DFT results

Q: What does r²SCAN+rVV10 give for the reaction [C3H8Si]H* + RuO4 → [C3H8Si]ORuO2(OH)* at a full inhibitor layer of (dimethylamino)trimethylsilane (bound by SiMe3(NMe2) + H* → SiC3H9* + C2H7N; 2.8 per nm²) on amorphous SiO2 with 4.1 OH per nm² (1.45 nm² cell) (remark: an unconfirmed saddle; one patch of a glass that a learned potential made; the slab has a lower form)?
A: The d(H–O) of the reacting pair at the TS is 1.15 Å, the d(C–O) of the reacting pair at the TS is 2.15 Å and the d(C–H) of the reacting pair at the TS is 1.44 Å.

Task: estimate the ωB97M-V/SMD//B3LYP-D4 with 12 explicit outer waters plus a DLPNO-CCSD(T) correction found without them result for the aqueous equilibrium [CoF(H2O)5]²⁺ ⇌ [CoF(OH)(H2O)4]⁺ + H⁺ (remark: the same calculation in ωB97M-V/SMD missed its lab check; the method's mean absolute error on like measurements is 1.9 log units).
Answer: acid ionization constant (pK_a) at 25 °C 1.9

Task: estimate the r2SCAN result for the Σ15 (5-12)[11-2] symmetric tilt grain boundary in diamond-cubic Ge (remark: not checked against measurements; may depend on the cell's size).
Answer: separation work with plain, relaxed crystal surfaces as the final state 1.64 J/m²

Q: What does RPBE//rev-vdW-DF2 give for iridium (111) substrate carrying an adsorbed layer of atomic aluminum (periodic surface cell of 1.03 square nanometres) (remark: not checked against measurements)?
A: The average formation energy per adsorbate at a coverage of 1.0 nm⁻², relative to bulk Al is -0.91 eV, the average formation energy per adsorbate at a coverage of 3.9 nm⁻², relative to bulk Al is -1.04 eV, the average formation energy per adsorbate at a coverage of 5.8 nm⁻², relative to bulk Al is -1.08 eV, the average formation energy per adsorbate at a coverage of 7.8 nm⁻², relative to bulk Al is -1.06 eV, the average formation energy per adsorbate at a coverage of 9.7 nm⁻², relative to bulk Al is -1.05 eV and the average formation energy per adsorbate at a coverage of 11.6 nm⁻², relative to bulk Al is -1.03 eV.

Task: estimate the rev-vdW-DF2//r²SCAN+rVV10 result for MoO2Cl2 adsorbed on a full inhibitor layer of (dimethylamino)trimethylsilane (bound by SiMe3(NMe2) + H* → SiC3H9* + C2H7N; 2.7 per nm²), less one molecule per cell, on a-Al$_2$O$_3$ (7.2 OH/nm²) (1.11 nm² periodic slab model) (remark: not checked against measurements; one patch of a glass that a learned potential made; the slab has a lower form).
Answer: adsorption energy for molecular (undissociated) adsorption, negative if favourable -1.25 eV

Q: What does ωB97M-V//r²SCAN+rVV10 give for the etch step (*N)Si(OH)3 + HF(g) → *NH + SiF(OH)3(g) (HF breaking the last Si-N back bond; once the site has reacted with 2 H2O) on β-Si3N4(0001) with 6.0 NH2 and 6.0 NH per nm² (1.50 nm² cell) (remark: not checked against measurements)?
A: The ΔE$_{ads}$ before reaction (negative if bound) is -0.77 eV, the energy change of reaction, separated reactants to products after desorption is -0.51 eV, the energy of the adsorbed product state with respect to the separated reactants is -1.67 eV and the energy change on desorption of the gaseous product is 1.16 eV.

Q: What does r²SCAN + SOC + Boltzmann transport with a constant relaxation time give for Ta$_3$Al$_2$C in P4$_1$32 (cell and coordinates from the r²SCAN meta-GGA) (remark: the same calculation in r2SCAN missed its lab check on Hall coefficients for a constant mean free path)?
A: The ordinary low-field Hall coefficient R$_H$ at 295 K (negative for electrons) is -6.58 ×10⁻¹⁰ m³/C.

Task: estimate the rev-vdW-DF2 result for the band of the symmetric Si-H stretch of SiH3 bonded to Si (one mode per cell) at the reacting site after the step SiH4(g) → SiH3* + H* (at two neighbouring top atoms (bare Si and bare Si)) on otherwise H-covered Si(111) (1.2 nm² cell) (remark: the product may have lower forms).
Answer: harmonic normal-mode frequency 2127 cm-1

Q: What does HSE06 on r²SCAN+rVV10 geometries give for an M-phase (P21/c) ZrO$_2$ (001) film with 6 layers of metal ions and vacuum on both sides (after adsorption of 3 H$_2$O per 27 Å² on each of the two surfaces) (remark: not checked against measurements; some molecules are loosely bound and turn easily; sensitive to the arrangement of H; the k-mesh can miss a band edge)?
A: The ionization energy (IE) on the side with the higher vacuum energy is 7.91 eV, the IP (surface with the lower vacuum level) is 6.91 eV, the electron affinity of the surface with the higher vacuum level is 2.55 eV, the EA (lower-vacuum-level face) is 1.56 eV and the theoretical band gap (counting any surface states) is 5.36 eV.

Q: What does HSE06 give for a complex of interstitial H and interstitial H in sinoite (disilicon dinitride oxide) (charge +1, spin 1/2, about C1 symmetry, nucleus: O with 2 Si at 1.62 to 1.63 Å, 2.22 Å from the atom with the most spin) (remark: this charge is never the stable one)?
A: The l = 1 component of the spin population in the atom's PAW sphere is 0.033 electrons.

Q: What does rev-vdW-DF2 on r²SCAN+rVV10 geometries give for the reaction Si-N + H2 → Si-H + H-N of one molecule with one Si-N bond in silicon-rich amorphous SiN:H network in which H makes up 13% of the atoms (Si$_{52}$N$_{56}$H$_{16}$ cell) (at one 1.79 Å bond picked for a low product, with the attacked Si bonded to 3 N and 1 Si, and the leaving N to 3 Si at angles of 111° and 128° to the bond) (remark: not checked against measurements; the glass is a bond-switching model)?
A: The pre-reactive complex energy relative to the separated reactants (free molecule and empty glass) is 0.17 eV.

Task: estimate the PBEsol result for Cu (copper) in Fm$\bar{3}$m (pulled along [100] under a steady isostatic pressure of 4 GPa, otherwise free to deform, stress and strain zeroed after pressurization) (remark: past the first instability in r2SCAN).
Answer: Cauchy stress at 10% tensile strain 12.0 GPa, Cauchy stress at 12.5% tensile strain 15.3 GPa, Cauchy stress at 15% tensile strain 18.5 GPa, Cauchy stress at 17.5% tensile strain 21.5 GPa, Cauchy stress at 20% tensile strain 24.2 GPa and Cauchy stress at 22.5% tensile strain 26.6 GPa